Computed values

At the r2SCAN level, Al2Ag2GeS6 (space group C2/m, no. 12) shows a S 3p electron count per atom (filled states) of 4.7 and an occupied S 3p band center relative to the valence band maximum of -2.53 eV.